Simulation summary

| crystal | case | method | remark | result |
|---|---|---|---|---|
| threefold-coordinated Si atom bonded to two Ge and one Si close to the interface between a HfO₂/SiO₂ bilayer and Si₀.₇₅Ge₀.₂₅(001) epitaxially strained to Si | 0.6 Å into the Si0.75Ge0.25 from interface 4, the lower (001) face of Si0.75Ge0.25 against SiO2, total charge +1, reaction: Si-H + H in a bond of the channel → bare Si + H2 | HISS + transition-state theory with a kT/h prefactor | one path at one site in one model; an end point may not be fully relaxed; the same calculation in HSE06 missed its lab check | log10 of the zero-point-energy-corrected forward reaction frequency in Hz (s⁻¹) at 125 °C 2.8; log10 of the zero-point-energy-corrected forward reaction frequency in Hz (s⁻¹) at 400 °C 7.2 |
| O vacancy near the SiO₂/Si₀.₇₅Ge₀.₂₅(001) interface, with Si₀.₇₅Ge₀.₂₅ strained to Si | 5.7 Å into the amorphous SiO2 from interface 1, total charge 0, reaction: Si-Si + H2 → Si-H + H-Si | RPBE + transition-state theory with a kT/h prefactor | one path at one site in one model; not checked against measurements | log10 of the zero-point-energy-corrected forward reaction frequency in Hz (s⁻¹) at 125 °C -8.8; log10 of the zero-point-energy-corrected forward reaction frequency in Hz (s⁻¹) at 400 °C 0.3; common logarithm of the zero-point-corrected back-reaction rate in s⁻¹ at 125 °C -22.4; common logarithm of the zero-point-corrected back-reaction rate in s⁻¹ at 400 °C -7.7 |
| DB_In (back bonds to 2 As + 1 O) near the HfO₂/InAs interface on the In-terminated (001) face of InAs | 0.3 Å into the InAs from interface 1, the upper cation-terminated (001) face of InAs against HfO2, total charge 0, reaction: In-H → bare In + H in a nearby bond | RPBE + transition-state theory with a kT/h prefactor | one path at one site in one model; the bonds that change differ from those named; not checked against measurements | log10 of the zero-point-energy-corrected forward reaction frequency in Hz (s⁻¹) at 125 °C -1.5; log10 of the zero-point-energy-corrected forward reaction frequency in Hz (s⁻¹) at 400 °C 4.6; common logarithm of the zero-point-corrected back-reaction rate in s⁻¹ at 125 °C 10.1; common logarithm of the zero-point-corrected back-reaction rate in s⁻¹ at 400 °C 11.5 |
| an O vacancy near the interface of amorphous ZrO2 on amorphous Al2O3 | 0.1 Å into the amorphous Al2O3 from interface 1, total charge +1, reaction: H in the O vacancy → the vacancy + H on a nearby anion | HSE06 + transition-state theory with a kT/h prefactor | one path at one site in one model; not checked against measurements | log10 of the zero-point-energy-corrected forward reaction frequency in Hz (s⁻¹) at 125 °C -13.1; log10 of the zero-point-energy-corrected forward reaction frequency in Hz (s⁻¹) at 400 °C -2.2 |
| near-interface Si dangling bond backed by three C, SiO₂ on 4H-SiC(11-20) | 0.8 Å into the 4H-SiC from interface 2, total charge 0, reaction: Si-H → H in one of that atom's back bonds | HSE06 + transition-state theory with a kT/h prefactor | one path at one site in one model; this method missed its lab check | log10 of the zero-point-energy-corrected forward reaction frequency in Hz (s⁻¹) at 125 °C -29.6; log10 of the zero-point-energy-corrected forward reaction frequency in Hz (s⁻¹) at 400 °C -12.0 |
| oxygen vacancy (V_O) close to the interface between amorphous HfO₂ and amorphous In₂O₃ | 1.6 Å into the amorphous In2O3 from interface 2, total charge +1, reaction: H in the O vacancy → the vacancy + H on a nearby anion | HSE06 + transition-state theory with a kT/h prefactor | one path at one site in one model; an end point may not be fully relaxed; not checked against measurements | log10 of the zero-point-energy-corrected forward reaction frequency in Hz (s⁻¹) at 125 °C 1.0; log10 of the zero-point-energy-corrected forward reaction frequency in Hz (s⁻¹) at 400 °C 6.1 |
| Si dangling bond with two Si and one O back bonds near the Si(001)/Al₂O₃ interface | 0.6 Å into the Si from interface 2, the lower (001) face of Si against Al2O3, total charge 0, reaction: Si• + H2 → Si-H + H | r2SCAN + transition-state theory with a kT/h prefactor | one path at one site in one model; the released atom ends up bonded, not free; the same calculation in HSE06 missed its lab check | log10 of the zero-point-energy-corrected forward reaction frequency in Hz (s⁻¹) at 125 °C 3.6; log10 of the zero-point-energy-corrected forward reaction frequency in Hz (s⁻¹) at 400 °C 7.6 |
| an O vacancy near the interface of amorphous Al2O3 on amorphous In3GaZn2O8 | 5.1 Å into the amorphous Al2O3 from interface 2, total charge +1, reaction: H in the O vacancy → the vacancy + H on a nearby anion | r2SCAN + transition-state theory with a kT/h prefactor | one path at one site in one model; not checked against measurements | log10 of the zero-point-energy-corrected forward reaction frequency in Hz (s⁻¹) at 125 °C -14.2; log10 of the zero-point-energy-corrected forward reaction frequency in Hz (s⁻¹) at 400 °C -2.9; common logarithm of the zero-point-corrected back-reaction rate in s⁻¹ at 125 °C 6.7; common logarithm of the zero-point-corrected back-reaction rate in s⁻¹ at 400 °C 9.5 |
| near-interfacial oxygen vacancy in the SiO₂/Si(001) system | 0.0 Å into the Si from interface 1, total charge 0, reaction: Si-Si + HF → Si-F + H-Si | r2SCAN+rVV10 + transition-state theory with a kT/h prefactor | one path at one site in one model; an end point may not be fully relaxed; more than one step, with one saddle converged; the path dips below its start; the reactants have a lower arrangement; not checked against measurements | log10 of the zero-point-energy-corrected forward reaction frequency in Hz (s⁻¹) at 125 °C -3.2; log10 of the zero-point-energy-corrected forward reaction frequency in Hz (s⁻¹) at 400 °C 3.6 |
| threefold-coordinated Si atom with one dangling bond and three O neighbours, near the interface between SiO₂ and Si₀.₅Ge₀.₅(001) strained to the Si lattice | 3.6 Å into the amorphous SiO2 from interface 2, total charge +1, reaction: Si-H + H on an anion → bare Si + H2 | r2SCAN + transition-state theory with a kT/h prefactor | one path at one site in one model; the same calculation in HSE06 missed its lab check | log10 of the zero-point-energy-corrected forward reaction frequency in Hz (s⁻¹) at 125 °C 6.1; log10 of the zero-point-energy-corrected forward reaction frequency in Hz (s⁻¹) at 400 °C 9.1; common logarithm of the zero-point-corrected back-reaction rate in s⁻¹ at 125 °C 8.8; common logarithm of the zero-point-corrected back-reaction rate in s⁻¹ at 400 °C 10.7 |
| regular O site near the interface between amorphous InGaZn₄O₇ and amorphous HfO₂ on top of it | 4.0 Å into the amorphous InGaZn4O7 from interface 2, total charge +1, reaction: O-H → H on another O, sought towards the channel's middle | HISS + transition-state theory with a kT/h prefactor | one path at one site in one model; not checked against measurements | log10 of the zero-point-energy-corrected forward reaction frequency in Hz (s⁻¹) at 125 °C 10.1; log10 of the zero-point-energy-corrected forward reaction frequency in Hz (s⁻¹) at 400 °C 11.5 |
| (Si2Al)≡N• dangling bond near the Si₃N₄/polar Al₀.₂₅Ga₀.₇₅N interfaces | 1.2 Å into the amorphous Si3N4 from interface 1, the metal face, (0001), of Al0.25Ga0.75N against Si3N4, total charge 0, reaction: N-H + H′2 → N-H′ + HH′ | HISS + transition-state theory with a kT/h prefactor | one path at one site in one model; an end point may not be fully relaxed; more than one step, with one saddle converged; not checked against measurements | log10 of the zero-point-energy-corrected forward reaction frequency in Hz (s⁻¹) at 125 °C -2.1; log10 of the zero-point-energy-corrected forward reaction frequency in Hz (s⁻¹) at 400 °C 4.3 |
| near-interface O vacancy in Al₂SiO₅/GaN(0001) | 0.8 Å into the amorphous Al2SiO5 from interface 1, the Ga face, (0001), of GaN against Al2SiO5, total charge +1, reaction: H in the O vacancy → the vacancy + H on a nearby anion | HISS + transition-state theory with a kT/h prefactor | one path at one site in one model; not checked against measurements | log10 of the zero-point-energy-corrected forward reaction frequency in Hz (s⁻¹) at 125 °C -23.6; log10 of the zero-point-energy-corrected forward reaction frequency in Hz (s⁻¹) at 400 °C -8.5 |
| Si4O5N2 on Si(001) | Si dangling bond (backed by three Si, a centre of the Pb family) near the interface, 0.9 Å into the Si from interface 1, total charge +1, reaction: Si-H + H on an anion → bare Si + H2 | HSE06 + transition-state theory with a kT/h prefactor | one path at one site in one model; the H2 is bound to the site; this method missed its lab check | log10 of the zero-point-energy-corrected forward reaction frequency in Hz (s⁻¹) at 125 °C 1.3; log10 of the zero-point-energy-corrected forward reaction frequency in Hz (s⁻¹) at 400 °C 6.3; common logarithm of the zero-point-corrected back-reaction rate in s⁻¹ at 125 °C 10.0; common logarithm of the zero-point-corrected back-reaction rate in s⁻¹ at 400 °C 11.4 |
| N3≡Si• dangling bond near the Si₃N₄/GaN polar-face interfaces | 5.1 Å into the amorphous Si3N4 from interface 2, the N face, (000-1), of GaN against Si3N4, total charge +1, reaction: Si-H + H on an anion → bare Si + H2 | HSE06 + transition-state theory with a kT/h prefactor | one path at one site in one model; the H2 is bound to the site; not checked against measurements | log10 of the zero-point-energy-corrected forward reaction frequency in Hz (s⁻¹) at 125 °C -11.2; log10 of the zero-point-energy-corrected forward reaction frequency in Hz (s⁻¹) at 400 °C -1.1 |
| oxygen vacancy (V_O) close to the interface between amorphous SiO₂ and amorphous InGaZnO₄ | 3.1 Å into the amorphous InGaZnO4 from interface 2, total charge +2, reaction: H in the O vacancy + H on a nearby anion → the vacancy + H2 | r2SCAN + transition-state theory with a kT/h prefactor | one path at one site in one model; the H2 is bound to the site; the reactants have a lower arrangement; not checked against measurements | log10 of the zero-point-energy-corrected forward reaction frequency in Hz (s⁻¹) at 125 °C 1.9; log10 of the zero-point-energy-corrected forward reaction frequency in Hz (s⁻¹) at 400 °C 6.6 |
| V_O near the a-HfO₂/a-SiO₂ interface, model 2 | 1.0 Å into the amorphous HfO2 from interface 1, total charge +1, reaction: H in the O vacancy → the vacancy + H on a nearby anion | HSE06 + transition-state theory with a kT/h prefactor | one path at one site in one model; not checked against measurements | log10 of the zero-point-energy-corrected forward reaction frequency in Hz (s⁻¹) at 125 °C -17.9; log10 of the zero-point-energy-corrected forward reaction frequency in Hz (s⁻¹) at 400 °C -5.1 |
| DB_In (back bonds to 2 P + 1 O) near the HfO₂/InP interface on the In-terminated (001) face of InP | 0.9 Å into the InP from interface 2, the lower cation-terminated (001) face of InP against HfO2, total charge +1, reaction: In-H + H in a bond of the channel → bare In + H2 | HISS + transition-state theory with a kT/h prefactor | one path at one site in one model; the bonds that change differ from those named; the reactants have a lower arrangement; not checked against measurements | log10 of the zero-point-energy-corrected forward reaction frequency in Hz (s⁻¹) at 125 °C 6.8; log10 of the zero-point-energy-corrected forward reaction frequency in Hz (s⁻¹) at 400 °C 9.5 |
| germanium dangling bond back-bonded to three germanium atoms near the interface of GeO₂ with Ge(001) | 1.5 Å into the Ge from interface 2, total charge 0, reaction: Ge• + H2 → Ge-H + H | r2SCAN+rVV10 + transition-state theory with a kT/h prefactor | one path at one site in one model; the released atom ends up bonded, not free; the reactants have a lower arrangement; not checked against measurements | log10 of the zero-point-energy-corrected forward reaction frequency in Hz (s⁻¹) at 125 °C 4.5; log10 of the zero-point-energy-corrected forward reaction frequency in Hz (s⁻¹) at 400 °C 8.2 |
| regular Al-O bonding site near the all-amorphous interface of Al₂O₃ on InGa₃Zn₂O₈ | 0.8 Å into the amorphous Al2O3 from interface 2, total charge 0, reaction: Al-O + H2 → Al-H + H-O | RPBE + transition-state theory with a kT/h prefactor | one path at one site in one model; not checked against measurements | log10 of the zero-point-energy-corrected forward reaction frequency in Hz (s⁻¹) at 125 °C 10.2; log10 of the zero-point-energy-corrected forward reaction frequency in Hz (s⁻¹) at 400 °C 11.5 |
| gallium dangling bond back-bonded to three nitrogen atoms near the interface of Al₂O₃ with the (0001) surface of Al₀.₂₅Ga₀.₇₅N | 0.9 Å into the Al0.25Ga0.75N from interface 1, the Ga face, (0001), of Al0.25Ga0.75N against Al2O3, total charge 0, reaction: Ga• + H2 → Ga-H + H | HSE06 + transition-state theory with a kT/h prefactor | one path at one site in one model; not checked against measurements | log10 of the zero-point-energy-corrected forward reaction frequency in Hz (s⁻¹) at 125 °C 6.4; log10 of the zero-point-energy-corrected forward reaction frequency in Hz (s⁻¹) at 400 °C 9.3 |
| silicon dangling bond back-bonded to three silicon atoms near the interface of Si₂N₂O with Si(001) | 1.0 Å into the Si from interface 2, total charge 0, reaction: Si-H + H′2 → Si-H′ + HH′ | r2SCAN+rVV10 + transition-state theory with a kT/h prefactor | one path at one site in one model; the same calculation in HSE06 missed its lab check | log10 of the zero-point-energy-corrected forward reaction frequency in Hz (s⁻¹) at 125 °C -10.3; log10 of the zero-point-energy-corrected forward reaction frequency in Hz (s⁻¹) at 400 °C -0.6; common logarithm of the zero-point-corrected back-reaction rate in s⁻¹ at 125 °C -10.3; common logarithm of the zero-point-corrected back-reaction rate in s⁻¹ at 400 °C -0.6 |
| an N dangling bond (backed by three Ga) near the interface of Al2O3 on GaN(0001) | 1.0 Å into the GaN from interface 2, the N face, (000-1), of GaN against Al2O3, total charge +1, reaction: among the atoms of N-H + H on an anion, a step that breaks N-H, O-H, Al-O, Al-O and Al-O and forms N-H, O-Al and O-H | HSE06 + transition-state theory with a kT/h prefactor | one path at one site in one model; a more direct path may be much lower; more than one step, with one saddle converged; the reactants have a lower arrangement; not checked against measurements | log10 of the zero-point-energy-corrected forward reaction frequency in Hz (s⁻¹) at 125 °C 3.8; log10 of the zero-point-energy-corrected forward reaction frequency in Hz (s⁻¹) at 400 °C 7.8 |
| regular Zn-O bonding site near the all-amorphous interface of HfO₂ on In₃GaZn₂O₈ | 0.9 Å into the amorphous HfO2 from interface 1, total charge 0, reaction: Zn-O + H2 → Zn-H + H-O | RPBE + transition-state theory with a kT/h prefactor | one path at one site in one model; the bonds that change differ from those named; not checked against measurements | log10 of the zero-point-energy-corrected forward reaction frequency in Hz (s⁻¹) at 125 °C 0.8; log10 of the zero-point-energy-corrected forward reaction frequency in Hz (s⁻¹) at 400 °C 6.0; common logarithm of the zero-point-corrected back-reaction rate in s⁻¹ at 125 °C 6.0; common logarithm of the zero-point-corrected back-reaction rate in s⁻¹ at 400 °C 9.0 |
| a regular Al-O bond near the interface of Al2O3 on cation-terminated In0.5Ga0.5As(001) | 1.3 Å into the amorphous Al2O3 from interface 1, the upper cation-terminated (001) face of In0.5Ga0.5As against Al2O3, total charge 0, reaction: among the atoms of Al-O + H2, a step that breaks Ga-O, O-Al, O-Al and H-H and forms Ga-H, In-O and O-H | HSE06 + transition-state theory with a kT/h prefactor | one path at one site in one model; a more direct path may be much lower; the start differs between HSE06 and r2SCAN; not checked against measurements | log10 of the zero-point-energy-corrected forward reaction frequency in Hz (s⁻¹) at 125 °C -15.2; log10 of the zero-point-energy-corrected forward reaction frequency in Hz (s⁻¹) at 400 °C -3.5 |
| regular Al–O bond near the amorphous Al₂O₃/bixbyite In₂O₃(001) heterojunction | 2.8 Å into the amorphous Al2O3 from interface 1, total charge 0, reaction: Al-O + H2 → Al-H + H-O | HISS + transition-state theory with a kT/h prefactor | one path at one site in one model; the bonds that change differ from those named; not checked against measurements | log10 of the zero-point-energy-corrected forward reaction frequency in Hz (s⁻¹) at 125 °C 1.4; log10 of the zero-point-energy-corrected forward reaction frequency in Hz (s⁻¹) at 400 °C 6.3; common logarithm of the zero-point-corrected back-reaction rate in s⁻¹ at 125 °C 4.2; common logarithm of the zero-point-corrected back-reaction rate in s⁻¹ at 400 °C 8.0 |
| oxygen vacancy (V_O) close to the interface between amorphous HfO₂ and amorphous Al₂O₃ | 5.0 Å into the amorphous Al2O3 from interface 1, total charge +1, reaction: H in the O vacancy → the vacancy + H on a nearby anion | r2SCAN + transition-state theory with a kT/h prefactor | one path at one site in one model; not checked against measurements | log10 of the zero-point-energy-corrected forward reaction frequency in Hz (s⁻¹) at 125 °C -24.2; log10 of the zero-point-energy-corrected forward reaction frequency in Hz (s⁻¹) at 400 °C -8.8 |
| an N dangling bond (backed by three Ga) near the interface of SiO2 on GaN(1-100) | 0.7 Å into the GaN from interface 2, total charge 0, reaction: N• + H2 → N-H + H | r2SCAN+rVV10 + transition-state theory with a kT/h prefactor | one path at one site in one model; not checked against measurements | log10 of the zero-point-energy-corrected forward reaction frequency in Hz (s⁻¹) at 125 °C 10.9; log10 of the zero-point-energy-corrected forward reaction frequency in Hz (s⁻¹) at 400 °C 11.9; common logarithm of the zero-point-corrected back-reaction rate in s⁻¹ at 125 °C 6.8; common logarithm of the zero-point-corrected back-reaction rate in s⁻¹ at 400 °C 9.5 |
| regular Al-O bond near the interface of orthorhombic Hf0.5Zr0.5O2(100) on amorphous Al2O3 | 1.1 Å into the amorphous Al2O3 from interface 1, total charge 0, reaction: Al-O + H2 → Al-H + H-O | r2SCAN + transition-state theory with a kT/h prefactor | one path at one site in one model; an end point may not be fully relaxed; not checked against measurements | log10 of the zero-point-energy-corrected forward reaction frequency in Hz (s⁻¹) at 125 °C 3.7; log10 of the zero-point-energy-corrected forward reaction frequency in Hz (s⁻¹) at 400 °C 7.7; common logarithm of the zero-point-corrected back-reaction rate in s⁻¹ at 125 °C 8.3; common logarithm of the zero-point-corrected back-reaction rate in s⁻¹ at 400 °C 10.4 |
| O-vacancy defect near the Hf₀.₅Zr₀.₅O₂(100) (orthorhombic)/SiO₂ (amorphous) interface | 0.3 Å into the orthorhombic Hf0.5Zr0.5O2 from interface 1, total charge 0, reaction: the O vacancy + H2 → 2 H on its cations | r2SCAN+rVV10 + transition-state theory with a kT/h prefactor | one path at one site in one model; the bonds that change differ from those named; the reactants have a lower arrangement; not checked against measurements | log10 of the zero-point-energy-corrected forward reaction frequency in Hz (s⁻¹) at 125 °C 2.1; log10 of the zero-point-energy-corrected forward reaction frequency in Hz (s⁻¹) at 400 °C 6.8 |
| vacant oxygen site near the boundary between (001)-oriented SnO and its amorphous Al₂O₃ overlayer | 2.7 Å into the SnO from interface 1, total charge +1, reaction: H in the O vacancy → the vacancy + H on a nearby anion | r2SCAN+rVV10 + transition-state theory with a kT/h prefactor | one path at one site in one model; not checked against measurements | log10 of the zero-point-energy-corrected forward reaction frequency in Hz (s⁻¹) at 125 °C -7.0; log10 of the zero-point-energy-corrected forward reaction frequency in Hz (s⁻¹) at 400 °C 1.3; common logarithm of the zero-point-corrected back-reaction rate in s⁻¹ at 125 °C 9.2; common logarithm of the zero-point-corrected back-reaction rate in s⁻¹ at 400 °C 11.0 |
| a regular Al-O bond near the interface of amorphous Al2O3 on amorphous InGaZn4O7 | 1.3 Å into the amorphous Al2O3 from interface 2, total charge 0, reaction: Al-O + H2 → Al-H + H-O | HISS + transition-state theory with a kT/h prefactor | one path at one site in one model; more than one step, with one saddle converged; not checked against measurements | log10 of the zero-point-energy-corrected forward reaction frequency in Hz (s⁻¹) at 125 °C -19.7; log10 of the zero-point-energy-corrected forward reaction frequency in Hz (s⁻¹) at 400 °C -6.1; common logarithm of the zero-point-corrected back-reaction rate in s⁻¹ at 125 °C 7.6; common logarithm of the zero-point-corrected back-reaction rate in s⁻¹ at 400 °C 10.0 |